First-principles data

[r2SCAN meta-GGA] iridium monosilicide [#62], vacancy-mediated migration of W, on Ir's site, paired with a vacancy of Ir, axes b < a < c: Bader charge of W in the lowest-energy configuration = 0.71 e, μ(W) in the lowest-energy state = 0.33 μ_B, relaxation volume Ω_rel of the lowest-energy state = -2.1 Å³, closest W-Si contact in the lowest-energy structure = 2.48 Å, closest W-Ir contact in the lowest-energy structure = 2.69 Å
[r2SCAN on r2SCAN+rVV10 geometries] adsorbate-free W(110), surface W atom (bonded to H and 10 W, and to Al of the adsorbate; level with the adsorbate-free surface's top heavy atom) beside the adsorbed product of the step AlHMe2 → AlMe2* + H*, coverage 0.88 per nm² (remark: the product may have lower forms): W Bader charge (ground state) = 0.08 e, Bader charge of W with the core hole (hole charge included) = -0.51 e
[r2SCAN meta-GGA] single interstitial W atom in a-Zr₂Al₂O₇, charge 0, mean over cells (remark: a learned potential made the glass): QTAIM charge of W at the transition state of migration = 0.81 e, transition-state total magnetic moment for migration = 1 μ_B, d_min(W–X), X = any atom, migration saddle point = 1.92 Å, network deformation energy of the glass in the activated state of the diffusion hop = 6.44 eV
[r2SCAN meta-GGA] OsAl [#221], vacancy-mediated migration of W, starting from W on Os's site and a vacancy of Os, whose lowest pair has W moved to Al's site: QTAIM (Bader) net atomic charge of W at the saddle point = 0.59 e, W magnetic moment at the saddle point = 0 μ_B, relaxation volume ΔV_rel at the transition state = 9.9 Å³, minimum W-Os distance at the transition state = 2.43 Å, minimum W-Al distance at the transition state = 2.77 Å
[r2SCAN meta-GGA] single interstitial W atom in a-TiO₂, charge +6, mean over cells (remark: a learned potential made the glass): QTAIM charge of W at the start of migration = 3.10 e, net spin moment at the start of migration = 0.0 μ_B, dNN(W) in the initial state of migration = 1.75 Å, strain energy of the glass in the initial state of migration = 12.52 eV
[r2SCAN on r2SCAN+rVV10 geometries] bare monoclinic HfO2(-111), W atom (in Cl5W; bonded to 5 Cl, and to O of the surface) of reacted WCl6 (split into Cl5W (on Hf and O) and Cl (on Hf)), coverage 0.76 per nm² (remark: other products may be lower): W Bader charge (ground state) = 2.60 e
[r2SCAN meta-GGA] single W impurity atom in fluorosilicate glass (FSG) (SiOF) with 7% F, charge 0, mean over cells (remark: the glass is a bond-switching model; an electronic state is unsure): QTAIM charge of W at the transition state of migration = 0.78 e, transition-state total magnetic moment for migration = 2.7 μ_B, d_min(W–X), X = any atom, migration saddle point = 2.06 Å, network deformation energy of the glass in the activated state of the diffusion hop = 6.53 eV
[r2SCAN meta-GGA] 2H-tungsten diselenide [#194], complex formed by a N dopant on a Se site and a Nb dopant on a W site, 2H polytype, at the measured lattice, charge 0, atom: W with 1 N at 1.99 Å and 5 Se at 2.53 to 2.55 Å, 2.0 Å from the defect: net Bader charge on W in the ground state = 1.31 e, Δq_Bader(W) relative to the pristine bulk = 0.21 e
[r2SCAN meta-GGA] W on Ti's site in amorphous TiB2, mean over sites (remark: a learned potential made the glass): electrons lost by W according to Bader charge analysis = 0.73 e, volume of the Bader basin of W = 14.7 Å³, magnetic moment per W atom = 0 μ_B, nearest-neighbour distance from W = 2.25 Å
[r2SCAN meta-GGA] molybdenum monocarbide [#187], migration of the W interstitial: Bader charge of W in the lowest-energy configuration = 1.50 e, μ(W) in the lowest-energy state = 0 μ_B, relaxation volume Ω_rel of the lowest-energy state = 19.3 Å³, closest W-C contact in the lowest-energy structure = 2.17 Å
[r2SCAN on r2SCAN+rVV10 geometries] bare Cu(111), W atom (bonded to 4 N) of intact adsorbed W(NtBu)2(NMe2)2, coverage 0.67 per nm²: W Bader charge (ground state) = 2.25 e, Bader charge of W with the core hole (hole charge included) = 1.85 e, increase in the adsorbate's Bader electron population with the core hole (an overestimate of the charge transfer) = 0.93